Computed values

Task: estimate the ωB97M-V//ωB97X-D3(BJ) result for the gas-phase dissociation AlMe2(SH) → AlMe2 + SH (remark: not checked against measurements).
Answer: BDE at 0 K 4.28 eV

Task: estimate the r2SCAN+rVV10 result for the reaction Mo(NtBu)2(NMe2)2 → Mo(NtBu)2(NMe2)* + NMe2* (Mo(NtBu)2(NMe2)2 = bis(tert-butylimido)bis(dimethylamido)molybdenum) at a full inhibitor layer of pyridine (bound by pyridine → C5H4N* + ½ H2; 4.5 per nm²), less one molecule per cell, on bare TiN(100) surface (1.78 nm² supercell) (remark: not checked against measurements; a product has no bond to the surface, and might desorb).
Answer: reaction energy from the separated reactants to the adsorbed products 0.32 eV